{"formula": "SiHI(a) → SiH(a) + I(a) on Ti₅Si₃(0001)-Si/Ti", "xc": "harmonic transition-state theory on optB88-vdW//rev-vdW-DF2", "remark": "the same calculation in rev-vdW-DF2 missed its lab check on barriers; the program warned about an electronic state; the barrier may be far too high, as the top wasn't joined to the reactant; no saddle, as the path falls straight to the products", "log10 of the forward rate constant in s⁻¹ (200 °C)": 3.6, "log10 of the forward rate constant in s⁻¹ (300 °C)": 5.2, "log10 of the forward rate constant in s⁻¹ (400 °C)": 6.3, "log10 of the backward rate constant in s⁻¹ (300 °C, per site at unit coverages)": -3.9}
{"formula": "bare TiSi₂ (001) substrate (C54 phase)", "case": "C atom (in C6H18N3Ti; bonded to 3 H and N; 2.9 Å above the adsorbate-free surface's top heavy atom) of reacted TiCp(NMe2)3 (split into C6H18N3Ti (on Si and Ti) and C5H5 (on Ti)), adsorption density 0.64 nm⁻²", "xc": "r²SCAN ΔSCF on r²SCAN+rVV10 geometries", "remark": "its lab check passed, but had no case like this; the thin slab distorts; the surface is metastable, as it has a lower form; other products may be lower", "core-level C 1s binding energy (from the Fermi level, calibrated to one measured line) [eV]": 286.05}
{"formula": "NiCp2 adsorbed on Al-terminated Ni2Al3(10-11)", "xc": "rev-vdW-DF2", "zero-point energy change on adsorption [eV]": 0, "net Bader charge on the adsorbate [e]": -1.26, "work function change on adsorption (one adsorbate per 1.93 nm²) [eV]": 0.19, "highest harmonic wavenumber of the adsorbate [cm-1]": 3154}
{"formula": "hydroxylated α-Al₂O₃(0001) (15.3 bridging OH/nm²)", "case": "C atom (in a molecule with no bond to the surface; bonded to 3 C and Ru; one of 2 alike) of intact adsorbed tricarbonyl(2,3-dimethylbutadiene)ruthenium, adsorption density 0.73 nm⁻²", "xc": "r²SCAN+rVV10", "shortest bond length C-C [Å]": 1.43, "longest bond length C-C [Å]": 1.50, "bond length C-Ru [Å]": 2.22, "height above the adsorbate-free surface's top heavy atom [Å]": 3.1}
{"formula": "the aqueous cleavage of the Si-O bond of Si(CH3)2-O in the ring Si(CH3)2O(SiH2O)3 (a cluster model of a low-k organosilicate) by F⁻", "case": "3 further explicit waters, etchant at 1 mol/L, associative path", "xc": "LC-ωPBE-D3(BJ)/SMD//B3LYP-D4", "remark": "this method missed its lab check", "Gibbs energy of the reactant complex relative to the separated reactants (25 °C) [kJ/mol]": 44.2, "Gibbs energy of the first transition state relative to the separated reactants (Si-F forms, 25 °C) [kJ/mol]": 71.7, "Gibbs energy of the intermediate relative to the separated reactants (adduct, 25 °C) [kJ/mol]": 69.3, "Gibbs energy of the second transition state relative to the separated reactants (Si-O breaks, 25 °C) [kJ/mol]": 90.0, "Gibbs energy of the product complex relative to the separated reactants (25 °C) [kJ/mol]": 62.6}
{"formula": "monoclinic hafnium oxide", "case": "niobium-nitrogen pair (Nb_Hf–N_O), charge -1, spin 1/2, on the O site with 4 Hf at a mean 2.20 Å, about C1 symmetry, nucleus: Nb with 6 O at 2.05 to 2.26 Å and 1 N at 2.12 Å, part of the defect and with the most spin", "xc": "DD-PBE0 on HSE06 geometries", "net spin on the atom (in its Voronoi cell) [electrons]": 0.753}
{"formula": "clean p(2×2)-reconstructed Ge(100) surface with asymmetric dimers", "case": "band of the symmetric Hf-N stretch of N bonded to two C and Hf (mixed with the rock of CH3 bonded to N; symmetric N-C stretch of CH3 bonded to N; one mode per cell) at the reacting site after the step Hf(NMe2)4 → Hf(NMe2)3* + NMe2*, slab model with a cell area of 1.3 nm²", "xc": "GGA-PBEsol", "remark": "another conformer than in r2SCAN+rVV10; the product may have lower forms", "harmonic wavenumber [cm-1]": 535}
{"formula": "an O vacancy with added 2 F near the interface of SiO2 on Si(001) (model 3)", "case": "0.3 Å into the Si from interface 1", "xc": "HISS", "remark": "one site in one model; a metastable level in HSE06; the same calculation in HSE06 missed its lab check", "transition level above valence band of Si (+2/+1) [eV]": 0.32}
{"formula": "HfO₂-on-silicon system with (001) substrate orientation", "case": "O atom (bonded to 2 Si at 1.66 to 1.67 Å with an angle of 142°; 1.7 Å from the defect's centre; 0.1 Å into the amorphous HfO2 from the interface) at a Si dangling bond (backed by two Si and one O) (charge 0; spin moment 1 μB; 0.5 Å into the Si from the interface) in a stack", "xc": "HSE06 ΔSCF", "remark": "atoms' shifts narrowly missed their lab check; one small model of the interface; the mean of any spin-split line", "core-level O 1s binding-energy shift (relative to the same atom without the defect) [eV]": -0.07}
{"formula": "As on the Ga site near the interface of Al₂O₃ on As-terminated GaAs(001)", "case": "in GaAs, 5.2 Å off interface 2, lower face (001) of GaAs terminated by As against Al₂O₃, bonded to 4 As", "xc": "HISS", "remark": "one site in one model; the same calculation in HSE06 missed its lab check", "transition level above valence band of GaAs (+2/+1) [eV]": 0.51, "transition level above valence band of GaAs (+1/0) [eV]": 0.86}
{"formula": "baddeleyite (zirconia)", "case": "iridium incorporated on the zirconium sublattice (Ir_Zr), charge 0, spin 1/2, about C1 symmetry, nucleus: Zr with 7 O at 2.06 to 2.32 Å, 3.36 Å from the atom with the most spin", "xc": "r²SCAN on HSE06 geometries", "remark": "not checked against measurements", "quadrupole coupling eQVzz/h of ⁹¹Zr [MHz]": -24.7}
{"formula": "gaseous MoCl2F2", "xc": "ωB97M-V//ωB97X-D3(BJ)", "remark": "the singlet is spin-contaminated, so the true gap may be twice this", "energy of the singlet relative to the triplet [kJ/mol]": 34.8}
{"formula": "interfacial N dangling bond backed by three Ga, with F added, in SiO₂ on the polar faces of GaN", "case": "1.0 Å deep in GaN, interface 2, N-face (0001̄) GaN/SiO₂", "xc": "TASK", "remark": "one site in one model; shallow levels aren't counted; a lower structure may be missing; the passivant doesn't stay bonded at the defect; the defect moves or rebonds away from this site", "stable charge with the Fermi level at the VBM of GaN [e]": 0.00, "stable charge with the Fermi level at the CBM of GaN [e]": -2}
{"formula": "amorphous InZnO_x (In/Zn = 1/5)", "case": "Zn atom (bonded to 4 O at 1.96 to 2.04 Å) (the higher in coupling of 2 such), quenched sample no. 3, free of defects", "xc": "r²SCAN with semicore states", "remark": "such values missed their lab check; a learned potential made the glass", "quadrupole coupling C_Q of ⁶⁷Zn [MHz]": 18.4}
{"formula": "rhombohedral indium gallium zinc oxide", "sg": "No. 160", "case": "gold incorporated on the indium sublattice (Au_In), ordered approximant, zero net defect charge", "xc": "PBEsol (partly with r²SCAN force constants) + T-matrix", "remark": "not checked against measurements; the real, disordered material conducts heat much less well", "lowest resonant phonon-scattering frequency (sharp or broad, from the scattering phase shifts) [THz]": 3.0}
{"formula": "gas-phase dissociation SbH2(NEt2) → SbH(NEt2) + H", "xc": "PBE0-D3(BJ)//ωB97X-D3(BJ)", "remark": "not checked against measurements", "bond dissociation energy at 0 K [eV]": 2.51}